Calculated properties

Q: What does r²SCAN give for the (10-11) surface of Pd3Te2 (space group R32)?
A: The adsorption energy of the undissociated CH4 molecule with the r²SCAN meta-GGA is -0.08 eV.

Q: What does r²SCAN give for the (001) surface of ScCo2Si2 (space group I4/mmm)?
A: The adsorption energy of the undissociated CH4 molecule with the r²SCAN meta-GGA is -0.12 eV.

Q: What does r²SCAN give for O12Ta2Y5 (001) (space group C2/m)?
A: The adsorption energy of the undissociated CH4 molecule with the r²SCAN meta-GGA is -0.15 eV.

Task: estimate the r²SCAN result for IrRuY2 (001) (space group Pmma).
Answer: adsorption energy of the undissociated CH4 molecule with the r²SCAN meta-GGA -0.14 eV

Task: estimate the r²SCAN result for the (1110) surface of NbNi6IrPt3ZnAl8 (space group Imm2).
Answer: adsorption energy of the undissociated CH4 molecule with the r²SCAN meta-GGA -0.31 eV

Task: estimate the r²SCAN result for Bi17CaMg18Na17Rh (001) (space group Cm).
Answer: adsorption energy of the undissociated CH4 molecule with the r²SCAN meta-GGA -0.08 eV

Task: estimate the r²SCAN result for the (100) surface of Si7C (space group P-43m).
Answer: adsorption energy of the undissociated CH4 molecule with the r²SCAN meta-GGA -0.06 eV

Q: What does r²SCAN give for InIrYb (210) (space group Pnma)?
A: The adsorption energy of the undissociated CH4 molecule with the r²SCAN meta-GGA is -0.24 eV.

Q: What does r²SCAN give for Ga2IrNi6Zn3 (001) (space group P1)?
A: The adsorption energy of the undissociated CH4 molecule with the r²SCAN meta-GGA is -0.06 eV.

Task: estimate the r²SCAN result for rutile titanium dioxide (100).
Answer: adsorption energy of the undissociated CH4 molecule with the r²SCAN meta-GGA -0.07 eV

Q: What does r²SCAN give for the (011) surface of YNiGe (space group Imm2)?
A: The adsorption energy of the undissociated CH4 molecule with the r²SCAN meta-GGA is -0.17 eV.

Q: What does r²SCAN give for AcGaInIrNi (112) (space group P4/nmm)?
A: The adsorption energy of the undissociated CH4 molecule with the r²SCAN meta-GGA is -0.20 eV.